* bare amorphous HfO2, reaction Ru(dmbd)(CO)3 → Ru(dmbd)(CO)2* + CO (Ru(dmbd)(CO)3 = tricarbonyl(2,3-dimethylbutadiene)ruthenium), 1.19 nm² cell: rev-vdW-DF2//r2SCAN+rVV10 (remark: r2SCAN+rVV10 missed its lab check on barriers; a lower path may exist; one patch of a glass that a learned potential made) activation barrier (from the adsorbed state) 1.32 eV, transition-state energy (relative to the separated reactants) 0.29 eV